## AlH3(N(CH3)3) adsorbed on Al/Ni-terminated NiAl(110) precovered with 8.5 CO per nm², 0.94 nm² cell
optB88-vdW//rev-vdW-DF2 results
remark: the same calculation in rev-vdW-DF2 missed its lab check on clean surfaces
Ead (negative = bound): -0.92 eV
change in E_ads with respect to the pristine surface (positive = less strongly bound): 0.91 eV

## pyridine adsorbed on bare β-Ga2O3(010), coverage 0.73 per nm², intact
rev-vdW-DF2//r2SCAN+rVV10 results
remark: the surface is metastable, as it has a lower form
energy of adsorption, negative when adsorption is favorable: -1.90 eV